native cobalt oxide, modelled as wurtzite CoO(0001) with 5.7 bridging OH/nm², reaction O-H* + SiMe2(NMe2)2 → O-SiMe2(NMe2)* + HNMe2 (SiMe2(NMe2)2 = bis(dimethylamino)dimethylsilane), 1.40 nm² cell
functional: HSE06-D3(BJ)//r2SCAN+rVV10
remark: r2SCAN+rVV10 missed its lab check on barriers; a lower path may exist; includes a rearrangement of the surface
activation barrier (from the adsorbed state): 1.26 eV

amorphous HfO2 with 6.7 OH per nm², carrying the product of Ru(dmbd)(CO)3 → Ru(dmbd)(CO)2* + CO, reaction Ru(dmbd)(CO)2* + H2 → Ru(dmbd)(CO)2(H2) (which leaves the surface), 1.19 nm² cell, gas at 10 Pa
functional: transition-state theory on ωB97M-V//r2SCAN+rVV10
remark: not checked against measurements; one patch of a glass that a learned potential made; the precursor's own reaction is doubtful
log10 of the net rate per site in s⁻¹, ignoring competing reactions (150 °C): -3.7
log10 of the net rate per site in s⁻¹, ignoring competing reactions (250 °C): -2.2
log10 of the net rate per site in s⁻¹, ignoring competing reactions (350 °C): -1.2
log10 of the net rate per site in s⁻¹, ignoring competing reactions (450 °C): -0.4

a-Si$_{3}$N$_{4}$ with 4.3 NH$_{2}$/nm² and 4.3 NH/nm², reaction N-H* + HfCl4 → N-HfCl3* + HCl at a full inhibitor layer of (3-aminopropyl)triethoxysilane (bound by APTES → SiC9H22NO3* + H*; 1.7 per nm²), less one molecule per cell,, 1.16 nm² cell, gas at 10 Pa
functional: transition-state theory on optB88-vdW//r2SCAN+rVV10
remark: not checked against measurements; its edge-sharing tetrahedra may be unusually reactive; one patch of a glass that a learned potential made; the separated products may be too high; the slab has a lower form; with estimated vibrations
Arrhenius activation energy of desorption of the gaseous product (250 °C): 0.73 eV
log10 of the rate constant of desorption of the gaseous product in s⁻¹ (250 °C): 8.8

bare Cu(111) surface, tricarbonyl(trimethylenemethane)ruthenium adsorbed on a full inhibitor layer of imidazole (bound by imidazole → C3H3N2* + ½ H2; 6.1 per nm²), less one molecule per cell,, 1.48 nm² cell
functional: transition-state theory on optB88-vdW//r2SCAN+rVV10
remark: not checked against measurements; with estimated vibrations
Arrhenius activation energy of molecular desorption (250 °C): 0.61 eV
log10 of the rate constant of molecular desorption in s⁻¹ (150 °C): 10.3
log10 of the rate constant of molecular desorption in s⁻¹ (250 °C): 11.7
log10 of the rate constant of molecular desorption in s⁻¹ (350 °C): 12.6

TiN(111) ending in a complete oxygen layer at the would-be nitrogen sites, with every third O atom bonded to H, reaction O-H* + MoO2(acac)2 → O-MoO2(acac)* + Hacac (MoO2(acac)2 = bis(acetylacetonato)dioxomolybdenum), 1.62 nm² cell
functional: r2SCAN+rVV10
remark: this method missed its lab check on barriers; a structure isn't fully relaxed; includes a rearrangement of the surface; other bonds change too; the path was followed in a higher electronic state
activation barrier (from the adsorbed state): 1.68 eV

α-cristobalite SiO$_{2}$(101) (Si-H coverage 4.9 nm⁻²), (cyclopentadienyl)tris(dimethylamido)hafnium adsorbed, 1.63 nm² cell, gas at 10 Pa
functional: transition-state theory on r2SCAN+rVV10
remark: not checked against measurements
log10 of the equilibrium fractional coverage by the intact molecule, ignoring reactions (250 °C): -9.8

a-Al$_{2}$O$_{3}$ with a surface OH coverage of 7.2 per nm², reaction O-H* + WOCl4 → O-WOCl3* + HCl at a full inhibitor layer of aniline (bound by aniline + OH* → C6H6N* + H2O; 4.5 per nm²), less one molecule per cell,, 1.11 nm² cell
functional: optB88-vdW//r2SCAN+rVV10
remark: not checked against measurements; one patch of a glass that a learned potential made; the slab has a lower form
reaction energy (from the separated reactants to the separated products): 0.87 eV

hydroxylated (0001) surface of hexagonal La$_{2}$O$_{3}$ with 10.0 OH groups per nm², reaction [C6H6N]* + MoO2Cl2 → Cl* + [C6H6N]MoO2Cl at a full inhibitor layer of aniline (bound by aniline + OH* → C6H6N* + H2O; 3.3 per nm²), 1.20 nm² cell
functional: r2SCAN+rVV10
remark: not checked against measurements; other bonds change too; the slab has a lower form; the surface has many forms, and lower ones may exist
reaction energy (from the separated reactants to the adsorbed products): -1.66 eV